Q: What does a fit to the RPA's screening (on r2SCAN's bands) give for CuAlSeS (I2₁2₁2₁)?
A: The screening parameter μ is 1.25 Å⁻¹.

Task: estimate the a fit to the RPA's screening (on r2SCAN's bands) result for rock salt zinc monoxide.
Answer: screening parameter μ 1.49 Å⁻¹

Q: What does a fit to the RPA's screening (on r2SCAN's bands) give for Nd₂MgSnO₆ (P2₁/c)?
A: The screening parameter μ is 1.41 Å⁻¹.

Q: What does a fit to the RPA's screening (on r2SCAN's bands) give for MgTiN2 (I-42d)?
A: The screening parameter μ is 1.36 Å⁻¹.

Q: What does a fit to the RPA's screening (on r2SCAN's bands) give for RbLaIn₄I₈ (Pnnm)?
A: The screening parameter μ is 1.09 Å⁻¹.

Task: estimate the a fit to the RPA's screening (on r2SCAN's bands) result for CaGa₂Ge₂As₂ (R3̄m).
Answer: screening parameter μ 1.20 Å⁻¹

Q: What does a fit to the RPA's screening (on r2SCAN's bands) give for SrMg(TeO3)2 (Pnma)?
A: The screening parameter μ is 1.31 Å⁻¹.

Q: What does a fit to the RPA's screening (on r2SCAN's bands) give for BiAsO₃ (Pna2₁)?
A: The screening parameter μ is 1.31 Å⁻¹.

Task: estimate the a fit to the RPA's screening (on r2SCAN's bands) result for BeAlF5 (C2/c).
Answer: screening parameter μ 1.51 Å⁻¹

Task: estimate the a fit to the RPA's screening (on r2SCAN's bands) result for Zn₃Se₂Cl₂ (P4̄m2).
Answer: screening parameter μ 1.19 Å⁻¹

Task: estimate the a fit to the RPA's screening (on r2SCAN's bands) result for Al₂SiAs₂Se₂ (P4̄2m).
Answer: screening parameter μ 1.20 Å⁻¹

Task: estimate the a fit to the RPA's screening (on r2SCAN's bands) result for ordered Hf₀.₅Ti₀.₅NbO₃N (P1̄).
Answer: screening parameter μ 1.46 Å⁻¹